First-principles data

* cubic AsIn4Sb3 in P-43m: PBE a-axis length 6.526 Å
* tetragonal HfN3Ti2 in I4/mmm, Zr_Ti defect, 10% Zr: PBEsol a-axis length 3.075 Å, c lattice constant 13.06 Å, avg. dopant–NN distance (6 neighbors) 2.227 Å, relative change in mean atomic volume 1.578 %
* trigonal AlN2Sc in P3m1: PBE a-axis length 3.340 Å, c lattice constant 5.210 Å, crystallographic density Dx 3.298 g/cm³, ⟨dNN⟩ 1.953 Å, min. internuclear distance 1.891 Å
* Heusler Co2MnSi: PBEsol a-axis length 5.560 Å; vs measured: a = 5.654 Å (L21, 298 K)